Simulation summary

## Ge4F4I3Br (space group Cm)
r²SCAN+rVV10 results
average bond length from Br to its 2 closest atoms: 2.665 Å
average bond length from I to its 2 closest atoms: 2.852 Å

## CaTlSbBr5Cl (space group P1)
r2SCAN results
average bond length from Br to its 2 closest atoms: 2.861 Å